Simulation summary

Ta$_4$W$_3$Rh in Pmmm
functional: DFT (r2SCAN)
shear modulus G: 102 GPa
Young's modulus E: 271 GPa
ν: 0.32
mass density: 17.3 g/cm³
K: 258 GPa
A$_U$: 0.11

Ti5MoRh4 in P4/mmm
functional: DFT (r2SCAN)
bare plasma frequency ω$_{pl}$: 4.07 eV
RMS Fermi velocity: 3.38 ×10⁵ m/s
ρλ: 10.7 ×10⁻¹⁶ Ω m²
minimum unscreened plasma frequency: 2.05 eV
plasma frequency along the direction where it is highest: 4.77 eV
product of bulk resistivity and mean free path (ρ$_{0λ}$) along the optimal axis: 7.83 ×10⁻¹⁶ Ω m²

SrRhZnIn in R3m
functional: DFT (r2SCAN)
optical dielectric constant (real part, 633 nm): -9.1
dielectric loss factor ε″ at 633 nm wavelength: 15

C$_5$H$_7$BrO$_2$ in P2$_1$2$_1$2$_1$
functional: r2SCAN+rVV10
shear modulus G: 6.4 GPa
Young's modulus E: 16.4 GPa
ν: 0.28
mass density: 2.04 g/cm³
K: 12.1 GPa
A$_U$: 0.59